First-principles data

r2SCAN predicts that hydrogen interstitial defect in amorphous In-Ga-Zn oxide of metal composition In:Ga:Zn = 4:1:1 (Δμ = 0 relative to ½H2, E_F = CBM, sample 7 with 174 atoms) (remark: a learned potential made the glass; not checked against measurements; corrected for the glass's own relaxation) has a defect formation energy at the lowest-energy site, q = +1 of -1.37 eV.